Relaxed structures from a DFT study of Pb on Ge's site in Ge4Se3S (P-1)

They can include metastable forms and reference structures, such as a clean host or a free molecule. Learned potentials proposed many of the starting structures, and made any amorphous part.

A periodic cell (Ge31PbS8Se24), relaxed in r2SCAN+rVV10:
64
Lattice="-11.7588 0.0165 -0.0215 3.5389 -2.9523 -10.8487 -3.7098 -11.5476 0.0072" pbc="T T T"
Pb -11.639 -13.509 -9.83
Ge -5.864 -13.459 -9.499
Ge -6.947 -7.653 -9.514
Ge -1.077 -7.672 -9.501
Ge -3.419 -10.592 -9.421
Ge -9.326 -10.498 -9.429
Ge -4.52 -4.801 -9.407
Ge 1.286 -4.787 -9.419
Se -8.377 -13.822 -9.172
Se -2.649 -13.83 -9.229
Se -5.942 -10.93 -9.222
Se -0.072 -10.755 -9.212
Se -3.571 -8.056 -9.218
Se -9.435 -7.981 -9.212
Se -7.035 -5.135 -9.17
Se -1.211 -5.145 -9.195
S -8.865 -10.911 -7.054
S -2.977 -10.935 -7.052
S -9.97 -5.105 -7.058
Se -6.513 -8.004 -7.016
Se -0.652 -7.966 -6.989
S -4.081 -5.175 -7.037
Se -7.613 -2.207 -6.953
Se -1.757 -2.217 -6.992
Ge -12.345 -10.506 -6.756
Ge -2.926 -13.36 -6.737
Ge -8.825 -13.329 -6.665
Ge -6.477 -10.55 -6.737
Ge -3.998 -7.59 -6.717
Ge -9.898 -7.511 -6.71
Ge -1.702 -4.76 -6.702
Ge -7.582 -4.726 -6.669
Ge -10.218 -9.736 -4.164
Ge -4.352 -9.742 -4.168
Ge -2.034 -6.916 -4.157
Ge -11.309 -3.968 -4.178
Ge -8.958 -1.185 -4.232
Ge -3.138 -1.156 -4.159
Ge -7.918 -6.922 -4.147
Ge -5.449 -3.955 -4.14
Se -4.315 -12.288 -3.871
Se -10.171 -12.271 -3.828
S -7.844 -9.338 -3.802
S -1.965 -9.342 -3.836
Se -11.277 -6.501 -3.85
Se -5.404 -6.494 -3.835
S -8.927 -3.586 -3.81
S -3.067 -3.564 -3.797
Se -10.761 -9.348 -1.665
Se -4.9 -9.344 -1.67
Se -11.849 -3.581 -1.679
Se -9.423 -0.683 -1.707
Se -2.466 -6.457 -1.644
Se -8.35 -6.446 -1.638
Se -5.977 -3.577 -1.646
Se -3.55 -0.681 -1.642
Ge -13.254 -9.693 -1.523
Ge -7.417 -9.698 -1.425
Ge -8.493 -3.911 -1.426
Ge -2.615 -3.926 -1.421
Ge -0.16 -1.1 -1.422
Ge -10.844 -6.819 -1.335
Ge -4.966 -6.816 -1.329
Ge -6.049 -1.053 -1.322

A periodic cell (Ge31PbS8Se24), relaxed in r2SCAN+rVV10 with forces of up to 0.11 eV/Å left:
64
Lattice="-11.7588 0.0165 -0.0215 3.5389 -2.9523 -10.8487 -3.7098 -11.5476 0.0072" pbc="T T T"
Ge -11.761 -13.417 -9.598
Ge -5.886 -13.427 -9.555
Ge -9.325 -10.56 -9.506
Ge -6.956 -7.671 -9.538
Ge -1.061 -7.641 -9.516
Ge -4.512 -4.817 -9.451
Ge 1.352 -4.768 -9.466
Ge -3.455 -10.585 -9.412
Se -8.376 -13.827 -9.261
Se -5.986 -10.896 -9.264
Se -0.072 -10.919 -9.324
Se -1.17 -5.099 -9.26
Se -2.504 -13.788 -9.24
Se -9.451 -8.025 -9.246
Se -3.559 -8.039 -9.232
Se -7.031 -5.145 -9.249
S -8.878 -10.937 -7.121
S -4.071 -5.162 -7.073
S -9.932 -5.087 -7.107
Se -7.605 -2.221 -7.089
Se -1.8 -2.228 -7.051
S -3.171 -10.938 -7.049
Se -6.524 -8.007 -7.03
Se -0.644 -7.817 -7.01
Ge -8.803 -13.34 -6.767
Ge -6.476 -10.552 -6.763
Ge -1.689 -4.766 -6.754
Ge -7.552 -4.748 -6.766
Ge -3.017 -13.32 -6.733
Ge -4.007 -7.579 -6.738
Ge -9.894 -7.482 -6.747
Pb -12.252 -10.564 -6.508
Ge -4.383 -9.745 -4.154
Ge -2.031 -6.916 -4.156
Ge -10.194 -9.716 -4.053
Ge -7.895 -6.914 -4.15
Ge -5.442 -3.956 -4.142
Ge 0.429 -3.966 -4.129
Ge -8.997 -1.187 -4.062
Ge -3.121 -1.161 -4.148
Se -10.18 -12.268 -3.809
Se -4.31 -12.278 -3.832
S -7.837 -9.336 -3.778
S -1.992 -9.34 -3.795
Se -11.269 -6.485 -3.848
Se -5.388 -6.493 -3.832
S -8.937 -3.575 -3.781
S -3.063 -3.569 -3.794
Se -4.872 -9.369 -1.654
Se -2.469 -6.455 -1.655
Se -11.854 -3.574 -1.657
Se -10.766 -9.341 -1.605
Se -8.352 -6.45 -1.645
Se -5.962 -3.593 -1.642
Se -9.447 -0.671 -1.609
Se -3.547 -0.684 -1.642
Ge -13.292 -9.677 -1.431
Ge -7.381 -9.702 -1.39
Ge -8.475 -3.929 -1.398
Ge -2.611 -3.926 -1.413
Ge -10.848 -6.801 -1.329
Ge -4.956 -6.845 -1.309
Ge -6.035 -1.074 -1.305
Ge -0.197 -1.068 -1.32

A periodic cell (Ge31PbS8Se24), relaxed in r2SCAN+rVV10:
64
Lattice="-11.7588 0.0165 -0.0215 3.5389 -2.9523 -10.8487 -3.7098 -11.5476 0.0072" pbc="T T T"
Ge -11.75 -13.435 -9.56
Ge -5.898 -13.42 -9.561
Ge -6.965 -7.654 -9.55
Ge -1.099 -7.654 -9.555
Ge -9.3 -10.557 -9.453
Ge -3.471 -10.539 -9.487
Ge -4.539 -4.779 -9.465
Ge 1.357 -4.833 -9.444
Se -2.496 -13.832 -9.255
Se -0.073 -10.916 -9.252
Se -8.382 -13.792 -9.208
Se -5.979 -10.897 -9.226
Se -9.462 -8.03 -9.233
Se -3.594 -8.016 -9.231
Se -7.051 -5.136 -9.206
Se -1.167 -5.139 -9.222
S -8.87 -10.91 -7.069
S -3.005 -10.926 -7.118
S -9.961 -5.141 -7.08
S -4.076 -5.144 -7.075
Se -7.592 -2.22 -7.051
Se -6.535 -7.983 -7.035
Se -0.659 -7.993 -7.037
Se -1.736 -2.214 -7.05
Ge -2.962 -13.347 -6.81
Ge -0.616 -10.507 -6.813
Ge -8.786 -13.321 -6.709
Ge -6.483 -10.518 -6.727
Ge -9.891 -7.553 -6.726
Ge -4.021 -7.555 -6.719
Ge -7.572 -4.762 -6.716
Ge -1.698 -4.762 -6.729
Pb -12.81 -12.58 -4.369
Ge -10.16 -9.732 -4.128
Ge -4.37 -9.732 -4.098
Ge -2.05 -6.953 -4.113
Ge -7.921 -6.906 -4.111
Ge -11.32 -4.025 -4.146
Ge -5.465 -3.931 -4.124
Ge -3.138 -1.134 -4.118
Se -4.312 -12.259 -3.777
Se -10.028 -12.236 -3.841
S -7.799 -9.321 -3.779
Se -11.304 -6.548 -3.831
Se -5.41 -6.477 -3.843
S -8.954 -3.739 -3.837
S -3.08 -3.547 -3.798
S -1.985 -9.361 -3.744
Se -11.858 -3.578 -1.654
Se -10.751 -9.37 -1.633
Se -4.88 -9.328 -1.618
Se -8.346 -6.472 -1.605
Se -2.481 -6.44 -1.627
Se -5.998 -3.569 -1.644
Se -3.521 -0.681 -1.609
Ge -8.528 -3.925 -1.473
Se -9.438 -0.657 -1.53
Ge -13.274 -9.691 -1.372
Ge -7.393 -9.689 -1.401
Ge -2.617 -3.906 -1.426
Ge -10.843 -6.852 -1.319
Ge -4.979 -6.797 -1.335
Ge -0.162 -1.066 -1.267
Ge -6.033 -1.038 -1.344

A periodic cell (Ge71PbS18Se54), relaxed in r2SCAN+rVV10:
144
Lattice="7.2487 8.5952 -10.8559 7.1351 8.7137 10.8612 10.3895 -8.62 10.8881" pbc="T T T"
S 5.499 6.398 -7.06
Se 7.828 9.325 -7.046
Ge 7.881 6.771 -6.734
Ge 7.551 4.635 -4.112
Ge 10.013 7.61 -4.115
Ge 12.338 10.405 -4.11
Se 10.077 5.057 -3.844
S 12.399 7.981 -3.787
Se 4.688 2.18 -1.64
Se 10.573 2.173 -1.628
Se 7.107 5.076 -1.62
Se 12.987 5.082 -1.615
Se 9.497 7.935 -1.617
Se 11.919 10.853 -1.612
Ge 2.161 1.864 -1.437
Ge 8.048 1.854 -1.422
Ge 13.929 1.854 -1.407
Ge 6.971 7.609 -1.398
Ge 12.842 7.623 -1.415
Ge 11.777 13.394 -1.4
Ge 4.594 4.713 -1.344
Ge 10.479 4.709 -1.338
Ge 9.42 10.465 -1.309
Ge 6.049 1.073 1.347
Ge 17.796 1.072 1.322
Ge 11.901 1.059 1.353
Ge 8.482 3.919 1.443
Ge 10.859 6.829 1.366
Ge 16.74 6.857 1.396
Ge 15.646 12.615 1.359
Ge 14.351 3.891 1.499
Ge 13.296 9.69 1.451
Se 3.539 0.704 1.615
Se 9.396 0.685 1.633
Se 15.284 0.691 1.648
Se 5.951 3.608 1.636
Se 11.799 3.592 1.626
Se 17.724 3.589 1.578
Se 8.346 6.463 1.637
Se 16.626 9.411 1.632
Se 13.138 12.235 1.638
Se 15.542 15.151 1.637
Se 14.231 6.45 1.655
Se 10.766 9.365 1.651
S 4.121 -2.187 3.805
S 10.001 -2.221 3.817
S 3.032 3.569 3.769
S 8.912 3.565 3.808
S 7.846 9.336 3.805
S 13.73 9.328 3.818
Se 6.438 0.728 3.854
Se 12.289 0.692 3.859
S 14.623 3.516 3.854
Se 5.374 6.497 3.854
Se 11.265 6.485 3.866
Se 17.148 6.668 3.889
Se 10.174 12.27 3.858
Se 16.045 12.287 3.859
Ge 6.504 -1.82 4.14
Ge 12.379 -1.844 4.147
Ge 3.099 1.145 4.096
Ge 8.964 1.143 4.129
Ge 14.792 1.131 4.139
Ge 5.421 3.945 4.123
Ge 11.313 3.927 4.125
Ge 7.902 6.908 4.127
Ge 13.796 6.9 4.134
Ge 10.231 9.716 4.139
Ge 16.118 9.721 4.137
Ge 12.701 12.688 4.129
Ge 18.566 12.697 4.134
Pb 17.304 3.881 4.418
Ge 12.061 -3.969 6.748
Ge 8.642 -1 6.742
Ge 10.972 1.802 6.75
Ge 7.565 4.776 6.735
Ge 13.429 4.761 6.737
Ge 9.892 7.583 6.737
Ge 15.774 7.589 6.75
Ge 12.357 10.549 6.733
Ge 18.241 10.542 6.743
Ge 6.182 -3.961 6.751
Ge 14.518 -1.011 6.756
Ge 19.364 4.769 6.841
Ge 16.854 1.745 6.854
Se 14.589 -3.558 7.036
Se 8.707 -3.548 7.029
Se 7.617 2.225 7.012
Se 13.503 2.213 7.039
Se 12.416 7.999 7.019
Se 18.301 7.986 7.044
S 11.028 -0.619 7.077
S 16.915 -0.647 7.111
Se 19.388 2.202 7.079
S 21.72 5.139 7.11
S 9.948 5.158 7.066
S 15.826 5.15 7.078
S 14.741 10.925 7.068
S 20.622 10.921 7.081
Se 9.205 -6.429 9.228
Se 11.62 -3.526 9.236
Se 13.992 -0.665 9.248
Se 8.118 -0.648 9.233
Se 10.531 2.253 9.24
Se 7.043 5.13 9.226
Se 12.912 5.115 9.231
Se 9.449 8.036 9.227
Se 15.331 8.023 9.242
Se 16.41 2.241 9.295
Se 18.794 5.11 9.284
Se 21.212 8.023 9.256
Ge 11.464 -0.987 9.448
Ge 10.384 4.795 9.437
Ge 9.115 -3.896 9.543
Ge 8.021 1.887 9.519
Ge 13.887 1.864 9.545
Ge 16.259 4.793 9.457
Ge 6.942 7.669 9.511
Ge 12.821 7.65 9.519
Ge 18.709 7.661 9.548
Ge 15.353 -1.777 12.243
Ge 14.273 4.013 12.229
Ge 20.164 3.986 12.246
Ge 12.98 -4.677 12.267
Ge 11.905 1.12 12.297
Ge 17.809 1.074 12.324
Ge 10.819 6.874 12.292
Ge 16.701 6.86 12.311
Ge 22.585 6.868 12.319
Se 12.844 -2.128 12.508
Se 15.281 0.761 12.522
Se 17.654 3.617 12.518
Se 11.765 3.659 12.496
Se 14.176 6.543 12.512
Se 20.061 6.519 12.526
S 12.373 0.783 14.668
Se 14.686 3.667 14.728
Ge 12.407 -1.625 14.995
Ge 14.752 1.123 15.004
Ge 17.208 4.073 15.005
Ge 14.403 -1.022 17.62
Ge 16.865 1.938 17.602
Se 16.926 -0.615 17.893
S 19.248 2.32 17.944

A periodic cell (Ge31PbS8Se24), relaxed in HSE06:
64
Lattice="-11.7588 0.0165 -0.0215 3.5389 -2.9523 -10.8487 -3.7098 -11.5476 0.0072" pbc="T T T"
Ge -11.769 -13.404 -9.592
Ge -5.893 -13.419 -9.547
Ge -9.329 -10.559 -9.509
Ge -6.961 -7.658 -9.53
Ge -1.067 -7.632 -9.509
Ge -4.514 -4.817 -9.454
Ge 1.345 -4.762 -9.463
Ge -3.458 -10.59 -9.407
Se -8.382 -13.831 -9.251
Se -5.994 -10.889 -9.259
Se -0.07 -10.913 -9.322
Se -1.174 -5.092 -9.256
Se -2.506 -13.788 -9.232
Se -9.454 -8.025 -9.242
Se -3.563 -8.046 -9.225
Se -7.033 -5.13 -9.247
S -8.881 -10.93 -7.13
S -3.174 -10.942 -7.051
S -4.071 -5.158 -7.086
S -9.928 -5.083 -7.116
Se -7.613 -2.213 -7.09
Se -1.803 -2.222 -7.05
Se -6.527 -8.004 -7.033
Se -0.643 -7.805 -7.01
Ge -8.811 -13.327 -6.771
Ge -6.486 -10.548 -6.768
Ge -9.899 -7.469 -6.756
Ge -1.697 -4.761 -6.761
Ge -7.557 -4.744 -6.772
Ge -3.023 -13.312 -6.738
Ge -4.011 -7.567 -6.746
Pb -12.258 -10.564 -6.504
Ge -10.192 -9.718 -4.054
Ge -4.374 -9.745 -4.146
Ge -7.891 -6.928 -4.14
Ge -2.023 -6.928 -4.15
Ge -5.439 -3.961 -4.136
Ge 0.433 -3.967 -4.124
Ge -8.993 -1.197 -4.064
Ge -3.115 -1.174 -4.144
Se -10.177 -12.27 -3.804
Se -4.305 -12.282 -3.834
S -7.843 -9.342 -3.767
S -1.987 -9.345 -3.787
Se -11.262 -6.487 -3.846
Se -5.383 -6.498 -3.831
S -8.939 -3.575 -3.773
S -3.064 -3.575 -3.785
Se -4.87 -9.381 -1.654
Se -2.462 -6.453 -1.659
Se -11.848 -3.584 -1.66
Se -10.763 -9.35 -1.616
Se -8.344 -6.448 -1.646
Se -5.956 -3.603 -1.644
Se -9.442 -0.669 -1.623
Se -3.541 -0.684 -1.648
Ge -13.29 -9.678 -1.43
Ge -7.379 -9.705 -1.39
Ge -8.47 -3.93 -1.399
Ge -2.607 -3.928 -1.414
Ge -4.948 -6.855 -1.315
Ge -10.84 -6.81 -1.336
Ge -6.027 -1.084 -1.311
Ge -0.19 -1.077 -1.332

A periodic cell (Ge31PbS8Se24), relaxed in DD-RSH-CAM:
64
Lattice="-11.7588 0.0165 -0.0215 3.5389 -2.9523 -10.8487 -3.7098 -11.5476 0.0072" pbc="T T T"
Ge -11.769 -13.404 -9.602
Ge -5.893 -13.421 -9.557
Ge -9.328 -10.561 -9.512
Ge -6.96 -7.66 -9.541
Ge -1.068 -7.633 -9.521
Ge -4.511 -4.82 -9.457
Ge 1.348 -4.765 -9.467
Ge -3.456 -10.592 -9.412
Se -8.385 -13.831 -9.25
Se -5.995 -10.889 -9.261
Se -0.073 -10.91 -9.327
Se -1.176 -5.091 -9.258
Se -2.509 -13.787 -9.231
Se -9.457 -8.024 -9.241
Se -3.566 -8.045 -9.225
Se -7.034 -5.13 -9.248
S -8.881 -10.93 -7.127
S -4.072 -5.158 -7.082
S -9.929 -5.082 -7.112
Se -7.616 -2.211 -7.09
S -3.176 -10.939 -7.05
Se -6.53 -8.001 -7.032
Se -0.648 -7.801 -7.012
Se -1.807 -2.22 -7.05
Ge -8.81 -13.327 -6.761
Ge -6.485 -10.548 -6.761
Ge -1.696 -4.762 -6.752
Ge -7.557 -4.744 -6.763
Ge -3.023 -13.31 -6.727
Ge -4.011 -7.567 -6.736
Ge -9.9 -7.468 -6.745
Pb -12.255 -10.565 -6.495
Ge -4.374 -9.746 -4.155
Ge -7.89 -6.928 -4.152
Ge -2.023 -6.928 -4.161
Ge -3.116 -1.174 -4.155
Ge -10.188 -9.718 -4.057
Ge -5.439 -3.961 -4.145
Ge 0.433 -3.968 -4.133
Ge -8.994 -1.201 -4.07
Se -10.174 -12.273 -3.804
Se -4.301 -12.286 -3.834
S -7.838 -9.342 -3.771
S -1.987 -9.346 -3.79
Se -11.258 -6.492 -3.846
Se -5.379 -6.501 -3.831
S -8.938 -3.579 -3.778
S -3.063 -3.575 -3.789
Se -4.87 -9.381 -1.654
Se -2.46 -6.453 -1.66
Se -11.847 -3.584 -1.659
Se -10.763 -9.349 -1.613
Se -8.342 -6.448 -1.647
Se -5.955 -3.603 -1.644
Se -9.44 -0.669 -1.621
Se -3.538 -0.684 -1.649
Ge -13.293 -9.675 -1.426
Ge -7.381 -9.703 -1.385
Ge -8.473 -3.927 -1.395
Ge -2.609 -3.925 -1.411
Ge -4.949 -6.853 -1.305
Ge -10.841 -6.807 -1.325
Ge -6.027 -1.082 -1.3
Ge -0.191 -1.075 -1.321
